DFT results

When atomic boron occupying a subsurface interstice of aluminum/scandium-terminated Al₃Sc(111) (B coverage of 1.1 atoms/nm², most favorable site at most 2.15 Å beneath the surface) is calculated with rev-vdW-DF2 (remark: a host atom moved far off its site), the maximum host-atom displacement is 1.29 Å and the elastic energy of the host crystal is 1.11 eV.
When the conversion of singlet octahedral [GaCl₂(H₂O)₄]⁺ to singlet trigonal bipyramidal [GaCl₂(H₂O)₃]⁺ in aqueous solution (water gained or lost referenced to the liquid) is calculated with LC-ωPBE-D3(BJ)/SMD//B3LYP-D4 with no outer waters (remark: not checked against measurements), the standard Gibbs energy change (ΔG°, 25 °C) is 8.0 kJ/mol.
We ran HSE06 + Boltzmann transport with a constant relaxation time on B₃C₂Nb₄ (space group Cmcm, No. 63) (crystal structure from r2SCAN, cell edges c, a, b in order of increasing length) (remark: the same calculation in r2SCAN missed its lab check on Hall coefficients for a constant mean free path; so anisotropic that a polycrystal's value can lie far from the mean) and found that its low-field Hall coefficient R0 for H ∥ a at T = 295 K is -2.91 ×10⁻¹⁰ m³/C, its weak-field ordinary Hall coefficient at 295 K with the magnetic field along the b axis is -6.17 ×10⁻¹⁰ m³/C, its 295 K low-field ordinary Hall coefficient (B along c, electrons negative, holes positive) is -2.42 ×10⁻¹⁰ m³/C and its directional mean of the ordinary Hall coefficient for ωcτ ≪ 1 at 295 K (RH < 0 for electrons) is -3.83 ×10⁻¹⁰ m³/C.
When a Zn atom (with a share of the trapped electrons; neighbours O at 2.03, 2.03 and 2.07 Å; nearest metal In at 2.62 Å; 2.39 Å from the defect) at interstitial H (charge -1; as a hydroxyl; nearest metals Zn at 2.4 Å, In at 2.6 Å, Zn at 2.6 Å, In at 2.7 Å and Zn at 2.9 Å) in a-In–Ga–Zn–O with cation ratio In:Ga:Zn = 5:1:3 is calculated with HSE06 ΔSCF on r2SCAN geometries (remark: not checked against measurements; a learned potential made the glass; it may ionize in a larger cell; metals trap two of the electrons, and in HSE06 such forms are almost never as stable as charge +1; includes a lasting rearrangement of the glass; without the cell's charged background, about 0.2 eV higher per unit of positive charge), the Zn 2p core-level binding energy shift relative to the Zn average in the defect-free film is 0.06 eV.
We ran r2SCAN+rVV10 on the AlN(0001) surface with 3/4 ML NH₂ and 1/4 ML NH₃ atop Al, after substitution of Cl for 9.0 NH₂ per nm² (surface area of 1.00 nm² per cell) (remark: the polar slab has an unscreened field) and found that its initial-state mean Bader charge of the surface aluminum atoms that go on to bond 1 added Cl is 2.50 e, its average Bader charge on surface Al atoms with 1 added Cl, after surface modification is 2.49 e, its starting mean length of the surviving Al–N back bonds at surface Al to which 1 added Cl will be bonded is 1.890 Å and its final mean length of surviving Al–N back bonds at surface Al coordinated by 1 added Cl is 1.895 Å.
We ran r2SCAN+rVV10 on tetragonal (P42/nmc) Hf0.5Zr0.5O2 with Mn on 9.38% of the cation sites and compensating vacancies on 4.69% of the O sites (stress-free, one quasi-random Zr15Hf14Mn3O61 cell) (remark: the tetragonal cell is distorted, and is tetragonal only on average; an electronic state is unsure) and found that its mean Bader net atomic charge on manganese is 1.54 e, its mean Bader net atomic charge on hafnium is 2.73 e, its mean Bader net atomic charge on zirconium is 2.69 e and its mean Bader net atomic charge on oxygen is -1.36 e.
When the Vac(N)-In(Ga) associate in wurtzite gallium mononitride (overall spin moment 0 μB when the defect charge is +3, 1 μB when it is +2) is calculated with hybrid DFT (HSE06) (remark: such values missed their lab check), the full width at half maximum of the emission band at 0 K for electron capture at charge +3 is 0.39 eV.
When GaMe3 adsorbed on amorphous Si3N4 with 4.3 NH2 and 4.3 NH per nm² (non-dissociative adsorption, θ = 0.86 nm⁻²) is calculated with r2SCAN+rVV10 (remark: one small patch, and a learned potential made the glass; the surface is metastable, as it has a lower form), the net QTAIM charge of the adsorbate is -0.10 e and the adsorption-induced vacuum level shift is 0.79 eV.